HSE06 gives the point defect Sc_i in silicon-I (lowest formation energy configuration for each q) (remark: the spin is unsure) a defect level E(+1/0) − Ev, hydrostatic strain with ΔV/V₀ = -1.5% of 0.900 eV, a defect level E(+1/0) − Ev, hydrostatic strain with ΔV/V₀ = +1.5% of 0.952 eV, an ε(+1/0) − E_VBM at -2% (001) biaxial strain, lowest-energy orientation of 0.849 eV, a thermodynamic transition level (+1/0) relative to the valence band maximum, uniaxial stress along [110] giving -1% strain, energetically preferred orientation of 0.846 eV and a thermodynamic transition level (+1/0) relative to the valence band maximum, uniaxial stress along [110] giving +1% strain, energetically preferred orientation of 0.906 eV.
rev-vdW-DF2 predicts that aniline adsorbed on clean Mo(110) (molecularly adsorbed at 0.89 per nm²) has a minimum C-Mo distance between adsorbate C and surface Mo of 2.21 Å.
r2SCAN+rVV10 gives one Co adatom on freestanding perfect 1H-WSe2 monolayer with the in-plane lattice expanded by 4% biaxially (remark: not checked against measurements) a permeation barrier across the sheet, referenced to the lowest-energy site of 1.11 eV.
PBEsol + Landauer transport predicts that the asymmetric 70.5° tilt grain boundary about [110], (0 0 1)/(-2 2 1) in CsCl-type NiAl (remark: the same calculation in r2SCAN missed its lab check on pure metals' clean boundaries) has a specific resistance of 0.693 fΩ m², a mean electron reflectance with the (0 0 1) grain as the incident side of 39.4 %, a mean electron reflectance with the (-2 2 1) grain as the incident side of 43.7 % and a conductance per area from the Landauer formula of 0.5994 ×10¹⁵ S/m².
RPBE-D3//r2SCAN+rVV10 gives AlCl3 on α-cristobalite SiO2(101) with 4.9 NH2/nm² (molecularly adsorbed at 0.61 per nm²) (remark: not checked against measurements; counts from the monomer, though the vapour can be largely dimers; the surface is metastable, as it has a lower form) a binding energy to the surface (negative if bound) of -2.15 eV.
r2SCAN predicts that Zn substituting for Al at the (101)[010] symmetric tilt grain boundary in θ-CuAl2 (one solute atom per 0.92 nm²) (remark: not checked against measurements; a lower structure of the clean boundary exists) has a free-surface minus interface segregation energy per solute atom (Rice-Wang, negative = embrittling), with the most stable site on either fracture surface of 0.09 eV, a ΔW_sep per unit area with the solute on its preferred fracture surface, at the most stable site of 0.02 J m⁻² and a FS segregation energy of the solute from a substitutional site in bulk CuAl2, minimum-energy site on either fracture surface (negative = bound) of -0.13 eV.
HSE06 on r2SCAN geometries gives an In atom (bonded to 6 O; 3.08 Å from the defect) at interstitial H (charge -1; as a hydroxyl; nearest metals Ga at 2.4 Å, Zn at 2.5 Å, Zn at 2.5 Å, In at 2.6 Å and In at 3.1 Å) in amorphous InGaZnO4 of low density (5.24 g/cm³) (remark: such values missed their lab check, which had only other elements; a learned potential made the glass; metals trap two of the electrons, and in HSE06 such forms are almost never as stable as charge +1; includes a lasting rearrangement of the glass) a ¹¹⁵In nuclear quadrupole coupling constant (C_Q) of -194 MHz.
optB88-vdW//rev-vdW-DF2 gives dissociation of adsorbed CHNH into HCN* and H* on Si-terminated t-MoSi2(112) (tetragonal) (remark: the same calculation in rev-vdW-DF2 missed its lab check) a reaction barrier measured from the adsorbed reactant of 1.00 eV.
transition-state theory on rev-vdW-DF2//r2SCAN+rVV10 gives the reaction [C6H17N2Si]* + HfCp2Cl2 → Cl* + [C6H17N2Si]Hf(C5H5)2Cl* (HfCp2Cl2 = dichlorobis(cyclopentadienyl)hafnium) at a full inhibitor layer of bis(dimethylamino)dimethylsilane (bound by SiMe2(NMe2)2 → SiC6H17N2* + ½ H2; 1.9 per nm²) on bare Ru(0001) surface (at a gas pressure of 10 Pa, in a 1.57 nm² simulation cell) (remark: not checked against measurements; from a constrained structure, not a true saddle; the true top may be higher; with estimated vibrations) a log10(k/s⁻¹) from the adsorbed state at 250 °C of -7.2.
r2SCAN+rVV10 predicts that Co3Cu surface alloy on Co(0001), confined to the top layer (remark: the added element's arrangement is assumed) has a WF of 4.99 eV.
PBEsol on HSE06 geometries gives the C_N–P_Si center in beta-silicon nitride (P6_3/m) (charge -1, spin 1/2, on the N site with 3 Si at a mean 1.74 Å, about Cs symmetry, nucleus: P with 1 C at 1.71 Å and 3 N at 1.73 to 1.82 Å, part of the defect and with the most spin) (remark: this charge is never the stable one; the isotropic part lacks core polarization; in a test radical the isotropic part was over 25% off the all-electron value) an isotropic ³¹P hyperfine coupling constant of 2671 MHz and a ³¹P dipolar HFC A_dip (A∥ = A_iso + 2A_dip) of 91.6 MHz.
transition-state theory on r2SCAN+rVV10 predicts that the reaction O-H* + Hf(NMe2)4 → O-Hf(NMe2)3* + HNMe2 (first ligand exchange) on amorphous HfO2 with an areal OH density of 6.7 groups/nm² (1.19 nm² slab cell) (remark: this method missed its lab check on barriers; a barrierless path may exist; a lower path may exist; one patch of a glass that a learned potential made) has a log10(k/s⁻¹) from the adsorbed state at 100 °C of 8.3, a log10(k/s⁻¹) from the adsorbed state at 200 °C of 9.2, a log10(k/s⁻¹) from the adsorbed state at 300 °C of 9.7 and a log10(k/s⁻¹) from the adsorbed state at 400 °C of 10.1.
r2SCAN-D4//ωB97X-D3(BJ) predicts that the removal of one hydrogen atom from an isolated TaHCl molecule to leave TaCl (remark: not checked against measurements; includes a large, rough spin-orbit shift; a ground state's spin is unsure) has a bond cleavage energy at 0 K of 3.16 eV.
DD-PBE0 on HSE06 geometries gives the Cu_Zn–V_Zn center in wurtzite zinc(II) oxide (charge 0, spin 3/2, about C1 symmetry, nucleus: Zn with 4 O at 1.94 to 2.00 Å, 5.63 Å from the atom with the most spin) (remark: sensitive to the k-mesh) an eQV_zz/h (⁶⁷Zn) of 17.1 MHz and a spin density integrated over the atom's Voronoi cell of 0.005 electrons.
B2GP-PLYP-D3(BJ)//ωB97X-D3(BJ) predicts that the gas-phase dissociative ionization e⁻ + AlMe(OH)2 → AlMe(OH)⁺ + OH + 2 e⁻ (remark: not checked against measurements) has a reaction threshold energy from thermochemistry at 0 K of 12.07 eV.
one-shot HSE06 on r2SCAN+rVV10 orbitals and geometries predicts that a free-standing (001) slab of monoclinic (P21/c) Hf0.5Zr0.5O2 with 3 cation layers (bare, with alternating planes of hafnium and zirconium) (remark: not checked against measurements; it may have no barrier to the lower form; only metastable; the k-mesh can miss a band edge) has an EEA from the bulk CB edge on the high-vacuum-level side of the film of 2.97 eV and a bulk-referenced electron affinity (lower-vacuum-level side) of 2.69 eV.
r2SCAN predicts that Sb substituting for Cu at the Σ5 (210)[001] symmetric tilt grain boundary in fcc Cu (one Sb atom per 0.14 nm² of boundary, pulled along its normal at 0 K with the lateral lattice held, 30-site bicrystal 3.6 Å across at its narrowest with boundaries 12 Å apart) (remark: not checked against measurements; usually a few % past an instability) has an ideal tensile strength (maximum normal stress) of 13.7 GPa.
CCSD(T)//ωB97X-D3(BJ) predicts that the gas-phase dissociative ionization e⁻ + HfMe(OMe) → HfMe⁺ + OCH3 + 2 e⁻ (remark: not checked against measurements) has a reaction threshold energy from thermochemistry at 0 K of 11.76 eV.
a collision-limit estimate on r2SCAN-D4//PBE0-D3(BJ) predicts that the gas-phase reaction MoO2(Me-amd)2 → MoO(Me-amd)2 + O (Me-amd: N,N'-dimethylacetamidinato) (remark: not checked against measurements) has an upper-bound log10 k(p→∞) at 200 °C, with k in s⁻¹ of -42.5, an upper-bound log10 k(p→∞) at 300 °C, with k in s⁻¹ of -32.2 and an upper-bound log10 k(p→∞) at 400 °C, with k in s⁻¹ of -24.9.
ωB97M-V//ωB97X-D3(BJ) predicts that gaseous Mo(OMe)4 (name: tetramethoxomolybdenum) (remark: a ground state's spin is unsure) has an electronic energy difference (triplet minus singlet) of 0.03 eV.
HSE06 at r2SCAN's lattice predicts that the N_As–V_As center in zinc-blende gallium(III) arsenide (charge -1, C1 symmetry, local vibrational mode: the highest of 3) has a vibrational wavenumber in the harmonic approximation using a cell with 64 sites and a single k point of 478 1/cm.
ωB97M-V/SMD//B3LYP-D4 predicts that the aqueous cleavage of the Si-O bond of Si(OH)3-OH by water (helped by H3PO4) (3 additional explicit waters, etchant concentration 1 mol/L, associative mechanism, alternative to the lowest-energy path located) (remark: this method missed its lab check) has a Δ‡G at 25 °C (greatest increase from the reactants or any preceding local minimum) of 78.7 kJ/mol.
r2SCAN+rVV10 gives (allyl)(cyclopentadienyl)palladium adsorbed on hydroxylated α-Al2O3(0001), with 15.3 bridging OH per nm² (molecularly adsorbed at 0.73 per nm²) (remark: not checked against measurements) a binding energy to the surface (negative if bound) of -0.88 eV.
r2SCAN predicts that an O atom (bonded to 1 In, 2 Ga and 1 Zn; 2.83 Å from the defect) at an O vacancy holding one H (charge +1; as H on metal; the missing O was bonded to 2 In and 1 Ga; nearest metals Ga at 1.6 Å, In at 2.1 Å, In at 2.9 Å, In at 3.1 Å and Ga at 3.2 Å) in amorphous indium gallium zinc oxide with an atomic ratio of In:Ga:Zn = 4:2:3 (remark: such values missed their lab check; a learned potential made the glass; the sign means little, as η is near 1) has a ¹⁷O quadrupolar coupling constant C_Q of 3.62 MHz and an EFG tensor asymmetry of 0.94.
ωB97M-V//ωB97X-D3(BJ) predicts that gaseous Co(EtCp)⁺ (quartet, cation of: (ethylcyclopentadienyl)cobalt) (remark: the doublet is spin-contaminated, so the true gap may differ much) has an E_elec(S = 1/2) − E_elec(S = 3/2) of 0.31 eV.
r2SCAN predicts that O at an interstitial site in a-In2O3 (charge -2, as an oxide ion, with O bonded to In at 2.11 Å, In at 2.12 Å, In at 2.26 Å, In at 2.47 Å) (remark: a learned potential made the glass) has a largest harmonic vibrational wavenumber with only the defect atoms free to move of 589 1/cm and a Bader charge q_Bader of that O of -1.29 e.
r2SCAN-D4//ωB97X-D3(BJ) predicts that the removal of one hydrogen atom from an isolated NH2OH molecule to leave H2NO (parent molecule: hydroxylamine) (remark: not checked against measurements) has a bond cleavage energy at 0 K of 2.94 eV.
scalar-relativistic ωB97M-V predicts that an isolated pair of neutral Ar and As atoms (lowest electronic state found, relative to the separate atoms) (remark: not checked against measurements) has an interaction energy at a separation of 1.1 Å of 73.61 eV, an interaction energy at a separation of 1.2 Å of 49.18 eV, an interaction energy at a separation of 1.3 Å of 32.86 eV, an interaction energy at a separation of 1.4 Å of 22.08 eV, an interaction energy at a separation of 1.5 Å of 15.00 eV and an interaction energy at a separation of 1.6 Å of 10.34 eV.
PBE0-D3(BJ)//ωB97X-D3(BJ) predicts that the gas-phase dissociative electron attachment e⁻ + SnF(OH)3 → SnF(OH)2⁻ + OH (remark: not checked against measurements) has a reaction threshold energy from thermochemistry at 0 K of 0.34 eV.
ωB97M-V//ωB97X-D3(BJ) gives the gas-phase dissociation Mo(MeCp)(CO)(NO)⁻ → Mo(MeCp)(NO)⁻ + CO (remark: not checked against measurements; far from the other functionals; the double hybrid and the other functionals disagree) a 0 K dissociation energy of 2.12 eV.
CCSD(T)//ωB97X-D3(BJ) gives dissociative ionization of gaseous C2H5Br by electron impact to give rearranged CH2BrCH2⁺, neutral H and 2 outgoing electrons (parent molecule: bromoethane) a reaction threshold energy from thermochemistry at 0 K of 11.84 eV.
harmonic transition-state theory on RPBE//rev-vdW-DF2 predicts that the reaction CH2CHCHCH2O* + O* → CH2CHCHCHO* + OH* on Ir(211) has a log10 k_fwd (s⁻¹ per site, unit coverages) at 200 °C of -12.0, a log10 k_fwd (s⁻¹ per site, unit coverages) at 300 °C of -7.7, a log10 k_fwd (s⁻¹ per site, unit coverages) at 400 °C of -4.6 and a log10 of the reverse rate constant in s⁻¹ at 300 °C, per site at unit coverages of -11.1.